{"compound": "triclinic Sn2SiGe3", "space_group": "P1", "system": "neutral Va_Sn (next to 3 Ge and 1 Sn), relative to the pure elements, supercell of 24 atoms", "method": "PET-OMat-S (machine-learned potential)", "formation energy [eV]": 1.92}
{"compound": "rhombohedral Mg4ZrNb3N8", "space_group": "R-3m", "system": "neutral Va_N (next to 3 Mg and 3 Nb), relative to the pure elements, supercell of 32 atoms", "method": "PET-MAD-S 1.6 (machine-learned potential)", "formation energy [eV]": 3.24}